{"formula": "MgZnGeO4", "sg": "Cm", "case": "on the lattice of MgZnHfO4", "xc": "AM05", "remark": "doubtful: a control may not isolate what it is meant to, or may not be quite as described", "calculated Eg [eV]": 1.27}
{"formula": "tricalcium dinitride", "sg": "P3̄m1, #164", "lab value": "Ca3N2 (α, anti-bixbyite, Ia-3): band gap 1.55 eV", "xc": "LDA", "calculated Eg [eV]": 1.79}
{"formula": "In3Al3As4P2", "sg": "Cm", "case": "at 1.5 GPa", "xc": "evGW@r2SCAN", "calculated Eg [eV]": 1.96}
{"formula": "PtPd₂Yb", "sg": "P4/mmm, #123", "case": "(001) in-plane biaxial strain of -1.6%", "xc": "SCAN+rVV10", "remark": "4f levels left out", "calculated Eg [eV]": 0.00}
{"formula": "Al₃GaNAs₃", "sg": "P3m1, #156", "xc": "r2SCAN", "calculated Eg [eV]": 0.00}
{"formula": "V₂Ba₃O₇", "sg": "I4/mmm, #139", "case": "spin-paired calculation", "xc": "r2SCAN", "calculated Eg [eV]": 0.00}
{"formula": "RhCaO₆Br", "sg": "P312, #149", "case": "(0001) in-plane biaxial strain of -2.4%", "xc": "B1WC", "calculated Eg [eV]": 2.55}
{"formula": "carbon dioxide", "sg": "P4₂/mnm, #136", "xc": "PBEsol+D3(BJ)", "calculated Eg [eV]": 7.73}